First-principles data

* β-Si3N4(0001) with 6.0 NH2 and 6.0 NH per nm², O atom (in C9H21O3Ti; bonded to C and Ti; one of 3 alike) of the adsorbed product of the step N-H* + Ti(OiPr)4 → N-Ti(OiPr)3* + iPrOH, coverage 0.67 per nm²: r2SCAN ΔSCF on r2SCAN+rVV10 geometries (remark: not checked against measurements; the product may have lower forms) core-level O 1s binding-energy shift (relative to O bonded to C and Ti in gaseous Ti(OiPr)4) -1.11 eV, initial-state part of the O 1s shift (relative to O bonded to C and Ti in gaseous Ti(OiPr)4) -0.30 eV, final-state (screening) part of the O 1s shift (relative to O bonded to C and Ti in gaseous Ti(OiPr)4) -0.81 eV
* the gas-phase dissociation ReF4 → ReF3 + F: CCSD(T)//ωB97X-D3(BJ) (remark: not checked against measurements) bond dissociation energy D_0 4.61 eV
* Cu-for-S substitution in a freestanding 2H-phase MoS2 monolayer: r2SCAN+rVV10+SOC (remark: such values missed their lab check) (+1/0) thermodynamic transition level above the valence band edge 0.50 eV, (+1/0) thermodynamic transition level below the conduction band edge 1.23 eV, vacuum-referenced (+1/0) charge transition level -5.63 eV, (0/−1) thermodynamic transition level above the valence band edge 1.47 eV, (0/−1) thermodynamic transition level below the conduction band edge 0.26 eV, vacuum-referenced (0/-1) charge transition level -4.66 eV
* interstitially incorporated Al in amorphous TiB2, seeded in the largest open-volume sites and relaxed, site-averaged: PBEsol on r2SCAN geometries (remark: not checked against measurements; a learned potential made the glass; the glass settled further at some sites) formation energy in the Al-rich limit (bulk Al reference) -0.31 eV
* α-cristobalite SiO2(101) with 4.9 single silanols per nm², N atom (in C10H25HfN2O; bonded to 2 C and Hf; one of 2 alike) of the adsorbed product of the step O-Hf(NEtMe)3* + tBuOH → O-Hf(NEtMe)2(OtBu)* + HNEtMe (earlier: Hf(NEtMe)4 binds at O-H and loses NEtMe as HNEtMe), coverage 0.61 per nm²: PBEsol ΔSCF on r2SCAN+rVV10 geometries (remark: not checked against measurements; the product may have lower forms) nitrogen 1s core-level shift (CLS) from the N site with 2 C and one Hf as nearest neighbours in an isolated Hf(NEtMe)4 molecule -0.15 eV
* one Mo atom on free-standing monolayer 1H-MoS2 with one S vacancy in the top face, under 2% biaxial tensile strain: RPBE on r2SCAN+rVV10 geometries (remark: the same calculation in r2SCAN+rVV10 missed its lab check) adsorption energy at the most stable site, relative to the isolated atom (positive = bound) 3.30 eV, ΔE at the most stable site, relative to an adatom on the defect-free sheet -2.28 eV
* monoclinic HfO2 (space group P21/c), Al on Hf's site next to a vacancy of O, charge +2, spin 1/2, on the O site with 3 Hf at a mean 2.08 Å, about C1 symmetry, nucleus: Al with 5 O at 1.85 to 1.91 Å, part of the defect, 1.86 Å from the atom with the most spin: PBEsol on HSE06 geometries (remark: the isotropic part lacks core polarization) isotropic hyperfine parameter a for ²⁷Al -23.6 MHz, axial hyperfine coupling constant b of ²⁷Al with A∥ = a + 2b 0.96 MHz
* silicon substituting for copper at the metastable Σ5 (310)[001] symmetric tilt GB in θ-CuAl2, lowest-energy site, one solute atom per 0.91 nm²: r2SCAN r_min(Si–Cu) measured from the solute 2.30 Å, r_min(Si–Al) measured from the solute 2.53 Å, Q_Bader(Si solute) -1.75 e, V_Vor(Si solute) 14.9 Å3
* reaction SiF* + H* → HF* + Si* on Si/Ti-terminated C54-TiSi2(131) (axes a < b < c): optB88-vdW//rev-vdW-DF2 (remark: not checked against measurements) energy change of the surface reaction, each species adsorbed on its own 0.59 eV
* NH3* + I* → NH2* + HI* on Si-terminated CoSi2(111): harmonic transition-state theory on RPBE//rev-vdW-DF2 log10 of the site-normalized forward rate constant in s⁻¹ at unit coverages, 200 °C -1.0, log10 of the site-normalized forward rate constant in s⁻¹ at unit coverages, 300 °C 1.3, log10 of the site-normalized forward rate constant in s⁻¹ at unit coverages, 400 °C 3.0, log10 of the reverse reaction rate per site in s⁻¹ at unit coverages and 300 °C 9.6
* reaction NH* + O* → OH* + N* on Si-terminated NiSi2(111): RPBE//rev-vdW-DF2 (remark: a lower minimum lies just before the saddle; the top lies below the separated reactants or products) E_act vs. separately adsorbed reactants -0.01 eV
* the reaction RuO4(g) + 4 SiH4(g) → Ru(s) + 4 SiH3OH(g): ωB97M-V with measured sublimation enthalpies (remark: this method missed its lab check) ΔH(298 K) of reaction -12.55 eV
* gaseous BrF3⁺, doublet, cation of: bromine trifluoride: ωB97X-D3(BJ) harmonic frequency 1 of 6 (lowest to highest) 182 cm^-1, harmonic frequency 2 of 6 (lowest to highest) 278 cm^-1, harmonic frequency 3 of 6 (lowest to highest) 389 cm^-1, harmonic frequency 4 of 6 (lowest to highest) 659 cm^-1, harmonic frequency 5 of 6 (lowest to highest) 693 cm^-1, harmonic frequency 6 of 6 (lowest to highest) 786 cm^-1
* nitrogen-on-oxygen substitutional defect in InGaZnO4 (amorphous, 3 K/ps cooling), O site originally coordinated by Ga (1.82 Å), Zn (1.91 Å) and In (2.07 Å): DD-PBE0 (remark: a learned potential made the glass; not checked against measurements, and a related check on crystals missed; one site in one model) reaction energy ΔE for V_O (charge 0) + ½N2 → filled site (charge -1) with EF at the conduction band minimum (negative if favourable) -0.11 eV, reaction energy ΔE for V_O (charge +2) + ½N2 → filled site (charge -1) with EF at the conduction band minimum (negative if favourable) -2.55 eV
* cleavage of the Ga–P bond by aqueous OH⁻ in the Ga(OH)2(H2O)-PH2 cluster model of GaP, no further explicit waters, etchant at 1 mol/L, hydrolysis: ωB97M-V/SMD//B3LYP-D4 (remark: this method missed its lab check; includes the metal's uptake of water; the metal may hold too few waters; with so few waters the separated reactants lie too high, so the etchant seems too reactive) electronic energy of the entrance-channel complex relative to the separated-reactant asymptote -131.4 kJ mol⁻¹, electronic energy of the transition state relative to the separated reactants (Ga-O forms, Ga-P breaks and H transfer) -32.7 kJ/mol, ΔEel(separated reactants → product complex) -128.0 kJ mol⁻¹
* a free-standing (-101) film of 8 cation layers cut from monoclinic (P21/c) Hf0.5Zr0.5O2, Hf and Zr in alternate planes, with 3 HCl taken up on each face per 35 Å² cell: one-shot HSE06 on r2SCAN+rVV10 orbitals and geometries (remark: not checked against measurements; sensitive to the arrangement of H) IE shift vs. bare film (from bulk Ev, avg. of both faces) 1.74 eV
* [Ge(HO2)(OH)4]− in water, trigonal bipyramidal, singlet, ligand bound by 1 O, protonated at O; ligand, in any protonation state: peroxide: ωB97M-V/SMD//B3LYP-D4 with no outer waters Ge IAO atomic charge 1.70 e, Σq_IAO over the HO2 ligand -0.65 e, IAO group charge averaged over the hydroxide ligands -0.51 e, IAO charge on the most positive H 0.401 e
* gas-phase ion-pair formation e⁻ + Si(nPr)Cl2 → Si(nPr)Cl⁺ + Cl⁻ + e⁻: B2GP-PLYP-D3(BJ)//ωB97X-D3(BJ) (remark: not checked against measurements) thermochemical threshold at 0 K 8.01 eV
* bare amorphous Al2O3 surface, reaction HfCl4 → HfCl3* + Cl*, lateral cell area 1.11 nm², under 10 Pa of gas: transition-state theory on optB88-vdW//r2SCAN+rVV10 (remark: r2SCAN+rVV10 missed its lab check on sticking probabilities; one patch of a glass that a learned potential made) Arrhenius activation energy of the reaction from the adsorbed state at 250 °C 0.45 eV, base-10 logarithm of the unimolecular rate constant from the adsorbed state in s⁻¹ at 250 °C 7.8, log10 of the backward rate constant (s⁻¹) at 250 °C 6.1, log10 of the one-way (forward) rate per site in s⁻¹ at 250 °C, with no reverse reaction 4.1
* amorphous In-Ga-Zn oxide (In:Ga:Zn = 2:1:1), O atom (bonded to 2 In and 1 Ga; 3.69 Å from the defect) at an O vacancy holding one H (charge +1; as H on metal; the missing O was bonded to 1 Ga and 2 Zn; nearest metals Ga at 1.9 Å, Zn at 2.0 Å, Zn at 2.8 Å, Zn at 3.0 Å and Zn at 3.3 Å): r2SCAN (remark: such values missed their lab check; a learned potential made the glass) NQCC C_Q for ¹⁷O 4.86 MHz, EFG asymmetry parameter η 0.74
* amorphous indium gallium oxide with an atomic In:Ga ratio of 1:2, O atom (bonded to 2 In and 1 Ga; 3.65 Å from the defect) at interstitial H (charge -1; as a hydroxyl; nearest metals Ga at 2.5 Å, In at 2.6 Å, Ga at 2.7 Å, In at 2.7 Å and In at 3.5 Å): r2SCAN (remark: not checked against measurements; a learned potential made the glass; metals trap two of the electrons, and in HSE06 such forms are almost never as stable as charge +1; includes a lasting rearrangement of the glass; without the cell's charged background, about 0.2 eV higher per unit of positive charge; with the core hole its sign may differ) O 1s BE shift (initial state only) vs. mean O BE of the defect-free film -0.45 eV, initial-state O 1s core-level binding energy shift relative to the same atom in the defect-free structure -0.01 eV
* amorphous indium zinc oxide with an atomic In:Zn ratio of 1:5, O atom (of a hydroxyl; neighbours Zn at 1.98 Å (which has 4 O), Zn at 2.00 Å (4 O), Zn at 2.13 Å (4 O); H at 0.968 Å; 0.97 Å from the defect) at interstitial H (charge +1; as a hydroxyl; nearest metals Zn at 2.5 Å, Zn at 2.5 Å, Zn at 2.6 Å, Zn at 2.7 Å and Zn at 2.8 Å): r2SCAN (remark: not checked against measurements; a learned potential made the glass; includes a lasting rearrangement of the glass; without the cell's charged background, about 0.2 eV higher per unit of positive charge; with the core hole its sign may differ) O 1s BE shift (initial state only) vs. mean O BE of the defect-free film 1.57 eV, initial-state O 1s core-level binding energy shift relative to the same atom in the defect-free structure 1.19 eV
* monoclinic ZrO2 (space group P21/c, monoclinic), Ru dopant on a Zr site: HSE06 (remark: a charge may not be stable) lower end of the stable charge-state range -4 e
* gas-phase reaction Ca(tfac)2 → Ca(tfac) + tfac, tfac: trifluoroacetylacetonato: a collision-limit estimate on r2SCAN-D4//PBE0-D3(BJ) (remark: not checked against measurements) log10(k∞,max/s⁻¹) at 200 °C -37.7, log10(k∞,max/s⁻¹) at 300 °C -27.5, log10(k∞,max/s⁻¹) at 400 °C -20.3
* initially bare rutile TiO2(110), after adsorbing 5.2 HF per nm², reaction HF(g) → HF(surface, split or whole), 1.15 nm² cell: r2SCAN+rVV10 (remark: not checked against measurements; a rebuilt layer, which a real surface needn't reach; sensitive to the slab's thickness) integral reaction energy at this coverage, averaged from zero coverage -1.54 eV, average ΔE of reaction over the coverage range from 3.5 per nm² to the present coverage -1.36 eV
* amorphous Ga2O3, O atom (bonded to 3 Ga; 3.67 Å from the defect) at interstitial H (charge -1; as a hydroxyl; nearest metals Ga at 2.4 Å, Ga at 2.6 Å, Ga at 2.7 Å, Ga at 2.8 Å and Ga at 2.9 Å): LAK on r2SCAN geometries (remark: such values missed their lab check; a learned potential made the glass; metals trap two of the electrons, and in HSE06 such forms are almost never as stable as charge +1; includes a lasting rearrangement of the glass) NQCC C_Q for ¹⁷O 4.71 MHz
* C15 Mo2Hf, DFT-r2SCAN optimised crystal structure: r2SCAN+SOC resistivity–mean free path product, constant-λ approximation 12.2 ×10⁻¹⁶ Ω m²
* SiCl4 on the TiN(111) surface passivated by a complete layer of NH where the next N layer would be, associative (non-dissociative) adsorption at 1.08 nm⁻²: r2SCAN+rVV10 (remark: an idealized termination) Bader charge on the adsorbate (net, positive for electron loss) -0.01 e, ΔΦ 0.03 eV
* F-passivated Ge(111), reaction H2(g) + F* → H* + HF(g) (exchange with a surface group; the two bonds swap partners) at a surface Ge atom, surface supercell of 1.25 nm²: rev-vdW-DF2//r2SCAN+rVV10 (remark: not checked against measurements) adsorption energy prior to reaction, negative for binding -0.04 eV, overall reaction energy, from separated reactants to separated products 0.13 eV
* formation of the In(OH)2⁺/Cl⁻ ion pair in electron collisions with free InCl(OH)2 molecules: PBE0-D3(BJ)//ωB97X-D3(BJ) (remark: not checked against measurements) thermochemical threshold at 0 K 7.89 eV
* a-InGaZnO (In:Ga:Zn = 1:3:2), O atom (bonded to 2 Ga and 1 Zn at 1.84 to 1.98 Å), pristine, quenched model 4: HSE06 on r2SCAN geometries (remark: such values missed their lab check; a learned potential made the glass) NQCC C_Q for ¹⁷O 6.16 MHz
* the reaction MoCp2* + O* → Mo(cyclo[CCHCHCHCH])(Cp)* + OH* on Mo(321): r2SCAN+rVV10//rev-vdW-DF2 (remark: the same calculation in rev-vdW-DF2 missed its lab check; the barrier may be far too high, as the path may not begin at the reactant's lowest pose) E_act vs. separately adsorbed reactants 1.72 eV